Calculations on PtSn3Se2S6 (P-3m1) with HSE06+D3 yield a magnetic moment of 0.0 μB per atom.

With r²SCAN, we obtain for Mg<sub>4</sub>Rh<sub>7</sub>As<sub>6</sub> (Im-3m, no. 229) a magnetic moment of 0.0 μB per atom.

With r²SCAN+rVV10, we obtain for NiW<sub>2</sub>Se<sub>4</sub>Cl<sub>2</sub> (P-3m1, no. 164) (remark: the magnetic order is undecided) a magnetic moment of 0.2 μB per atom.

Calculations on ZrSnF<sub>6</sub> (R-3, no. 148) with r²SCAN+rVV10 yield a magnetic moment of 0.0 μB per atom.

Calculations on CaTa2O4 (Pbcm) with HSE06 yield a magnetic moment of 0.0 μB per atom.

With r²SCAN, we obtain for CuGeAsTe (P2<sub>1</sub>/c, no. 14) a magnetic moment of 0.0 μB per atom.

Calculations on MnPdPt2O6 (Cmmm) with r²SCAN+U yield a magnetic moment of 0.0 μB per atom.

With r²SCAN, we obtain for Sc<sub>3</sub>TiTa<sub>2</sub> (P4mm, no. 99) a magnetic moment of 0.0 μB per atom.

With PBEsol, we obtain for Hf2N (P-3m1) a magnetic moment of 0.0 μB per atom.

Calculations on lutetium scandium oxide (R-3, no. 148) with HSE06+D3 yield a magnetic moment of 0.0 μB per atom.

Calculations on Tl2Ti2O7 (Pnma) with r²SCAN yield a magnetic moment of 0.0 μB per atom.

With PBEsol, we obtain for Rb6ZnTl6Ge6 (R-3) a magnetic moment of 0.0 μB per atom.